First-principles data

hybrid DFT (HSE06) gives β-tellurium trioxide a calculated least direct gap of 3.02 eV, a density of 6.32 g/cm³ and an energy above competing phases of -15 meV/atom. Experiment gives it a density of 5.1 g/cm³.